First-principles data

We ran GGA-PBE on a neutral missing silicon atom (v_Si) in orthorhombic ordered TiSi₀.₅Ge₀.₅ (Pmmm) (32-atom cell, from the pure elements) (remark: doubtful: it includes the strain energy of another functional's geometry) and found that its formation energy E_f is 1.62 eV.

We ran MACE-MPA-0 (machine-learned potential) on a neutral missing boron atom (v_B) (site 1 of 2) in hexagonal BN (P6̄m2) (36-atom cell, B-rich) (remark: doubtful: it includes the strain energy of another functional's geometry) and found that its formation energy E_f is 7.03 eV.